DFT results

Crystal & Symmetry & System & Functional & Remark & Result \\
\hline
alpha-quartz SiO2 & P3221 & C on O's site next to P on Si's site, in its lowest form at each charge & hybrid DFT (HSE06) & the supercell may bias an open shell's anisotropy; not checked against measurements & lowest principal elastic dipole moment at charge +1 and E$_{F}$ = E$_{v}$ (positive sign: defect expands the lattice) -2.5 eV; elastic dipole tensor, middle principal component, q = +1, E$_{F}$ at VBM, positive if the defect expands the lattice -1.1 eV; largest principal value of the elastic dipole tensor in charge state +1 with the Fermi level at the VBM (positive for lattice expansion) 3.5 eV \\
rutile GeO$_{2}$ & P4$_{2}$/mnm & Tc$_{\mathrm{Ge}}$, ground-state configuration in each charge state & hybrid DFT (HSE06) & the supercell may bias an open shell's anisotropy; not checked against measurements & lowest principal elastic dipole moment at charge +1 and E$_{F}$ = E$_{v}$ (positive sign: defect expands the lattice) 4.5 eV; elastic dipole tensor, middle principal component, q = +1, E$_{F}$ at VBM, positive if the defect expands the lattice 6.9 eV; largest principal value of the elastic dipole tensor in charge state +1 with the Fermi level at the VBM (positive for lattice expansion) 11.7 eV \\
4H-SiC & - & F$_{\mathrm{i}}$–S$_{\mathrm{C}}$ center, ground-state configuration in each charge state & DD-r²SCAN & not checked against measurements & lowest principal elastic dipole moment at charge -1 and E$_{F}$ = E$_{v}$ (positive sign: defect expands the lattice) 24.3 eV; elastic dipole tensor, middle principal component, q = -1, E$_{F}$ at VBM, positive if the defect expands the lattice 27.1 eV; largest principal value of the elastic dipole tensor in charge state -1 with the Fermi level at the VBM (positive for lattice expansion) 29.8 eV \\
α-Al2O3 & R-3c & S on O's site next to a vacancy of O, in the lowest form on its migration path & DFT (r2SCAN) & a rival form or path lies close; not checked against measurements & lowest eigenvalue of the elastic dipole tensor in charge state 0 (positive for lattice expansion) 14.3 eV; median of the three elastic dipole tensor eigenvalues for the defect with charge 0 (positive when the crystal tends to expand) 18.0 eV; highest principal component of the elastic dipole tensor, P$_{max}$ (charge state 0, positive for expansion of the host) 28.0 eV \\
periclase (MgO) & - & Sc$_{\mathrm{Mg}}$–Sc$_{\mathrm{Mg}}$ center, ground-state configuration in each charge state & hybrid DFT (HSE06) & the supercell may bias an open shell's anisotropy; not checked against measurements & lowest eigenvalue of the elastic dipole tensor in charge state 0 (positive for lattice expansion) 7.1 eV; median of the three elastic dipole tensor eigenvalues for the defect with charge 0 (positive when the crystal tends to expand) 11.6 eV; highest principal component of the elastic dipole tensor, P$_{max}$ (charge state 0, positive for expansion of the host) 15.1 eV \\
baddeleyite-type HfO$_{2}$ & - & Sc$_{\mathrm{Hf}}$–Mg$_{\mathrm{Hf}}$ center, ground-state configuration in each charge state & hybrid DFT (HSE06) & not checked against measurements & lowest principal elastic dipole moment at charge -1 and E$_{F}$ = E$_{v}$ (positive sign: defect expands the lattice) -7.0 eV; elastic dipole tensor, middle principal component, q = -1, E$_{F}$ at VBM, positive if the defect expands the lattice -3.2 eV; largest principal value of the elastic dipole tensor in charge state -1 with the Fermi level at the VBM (positive for lattice expansion) 6.2 eV \\
alpha-GaN & - & V$_{\mathrm{Ga}}$–Mn$_{\mathrm{Ga}}$ center, ground-state configuration in each charge state & DFT (r2SCAN) & the spin is unsure; not checked against measurements & lowest eigenvalue of the elastic dipole tensor in charge state 0 (positive for lattice expansion) -2.0 eV; median of the three elastic dipole tensor eigenvalues for the defect with charge 0 (positive when the crystal tends to expand) 4.0 eV; highest principal component of the elastic dipole tensor, P$_{max}$ (charge state 0, positive for expansion of the host) 4.4 eV \\
Si-I & - & C$_{\mathrm{Si}}$–Au$_{\mathrm{Si}}$ center, ground-state configuration in each charge state & DFT (r2SCAN) & - & lowest eigenvalue of the elastic dipole tensor in charge state 0 (positive for lattice expansion) -22.2 eV; median of the three elastic dipole tensor eigenvalues for the defect with charge 0 (positive when the crystal tends to expand) -14.8 eV; highest principal component of the elastic dipole tensor, P$_{max}$ (charge state 0, positive for expansion of the host) -2.6 eV \\
cubic Y$_{2}$O$_{3}$ & Ia-3 & Pd$_{\mathrm{i}}$, at the lowest point of the migration energy curve & DFT (PBEsol) & the supercell may bias an open shell's anisotropy; not checked against measurements & lowest principal elastic dipole moment at charge +2 and E$_{F}$ = E$_{v}$ (positive sign: defect expands the lattice) 8.6 eV; elastic dipole tensor, middle principal component, q = +2, E$_{F}$ at VBM, positive if the defect expands the lattice 8.6 eV; largest principal value of the elastic dipole tensor in charge state +2 with the Fermi level at the VBM (positive for lattice expansion) 10.7 eV \\